First-principles data

formula  space group  system  theory  remark  result
4H-carborundum  -  cadmium dopant on a carbon site, 4H, C(h) site, neutral charge state, 2 unpaired electrons, defect concentration 1×10²⁰ cm⁻³, directionally averaged  PBEsol (partly with r²SCAN force constants) + T-matrix and Boltzmann transport  the same calculation in r2SCAN missed its lab check; leaves out scattering by the defect's spin or reorientation; from a small supercell, whose images affect the defect strongly  lattice thermal conductivity at 300 K with a boundary scattering length of 20 nm 22.1 W m⁻¹ K⁻¹; lattice thermal conductivity at 300 K with a boundary scattering length of 100 nm 42.9 W m⁻¹ K⁻¹; lattice thermal conductivity at 300 K with a boundary scattering length of 1000 nm 65.7 W m⁻¹ K⁻¹
α-gallia  R-3c, rhombohedral  nitrogen dopant on an oxygen site, q = +5, N relaxed off-site to a vacancy–interstitial-like geometry, no electron–phonon scattering, defect density 1e20 cm⁻³, isotropic average  HSE06 (partly with r²SCAN force constants) + T-matrix and Boltzmann transport  the same calculation in r2SCAN missed its lab check on dopants that give free carriers; the defect's scattering is probably a little low  κ$_L$ (300 K, defect IFC perturbation only) 9.44 W m⁻¹ K⁻¹
zinc-blende ZnTe  -  antimony dopant on a tellurium site, q = -1, no scattering by free electrons or holes  r²SCAN + T-matrix and Boltzmann transport  this method missed its lab check on dopants that give free carriers; the defect's scattering is probably a little low; the change in the bonds probably reaches beyond the atoms calculated  lattice contribution to the thermal conductivity at 300 K with 1 × 10¹⁷ defects per cm³ 18.1 W m⁻¹ K⁻¹; lattice component of the thermal conductivity at 300 K with 1 × 10¹⁸ defects per cm³ 18.1 W m⁻¹ K⁻¹; lattice thermal conductivity at 300 K for a defect concentration of 1 × 10¹⁹ cm⁻³ 18.0 W m⁻¹ K⁻¹; 300 K lattice thermal conductivity at a defect density of 1E20 cm-3 17.3 W m⁻¹ K⁻¹; lattice thermal conductivity at 300 K for a defect concentration of 1 × 10²¹ cm⁻³ 13.4 W m⁻¹ K⁻¹
IGZO (ZnInGaO$_4$)  R3m, rhombohedral  rhenium dopant on an indium site, ordered configuration, +1 charge state, 3 unpaired spins, carrier scattering excluded, defect density 1e20 cm⁻³  PBEsol (partly with r²SCAN force constants) + T-matrix and Boltzmann transport  the same calculation in r2SCAN missed its lab check on dopants that give free carriers; the defect's scattering is probably a little low; leaves out scattering by the defect's spin or reorientation; the real, disordered material conducts heat much less well  lattice thermal conductivity perpendicular to the c axis at 300 K 23.8 W m⁻¹ K⁻¹; phonon thermal conductivity parallel to the c-axis at T = 300 K 15.9 W m⁻¹ K⁻¹
2H-aluminium nitride  -  gold dopant on an aluminum site, defect conc. 1E20/cm³, zero charge, 2 unpaired e⁻  r²SCAN + T-matrix and Boltzmann transport  this method missed its lab check; leaves out scattering by the defect's spin or reorientation; rough, as its electronic state depends on the k-points  lattice thermal conductivity perpendicular to the c axis at 300 K 88.2 W m⁻¹ K⁻¹; phonon thermal conductivity parallel to the c-axis at T = 300 K 105 W m⁻¹ K⁻¹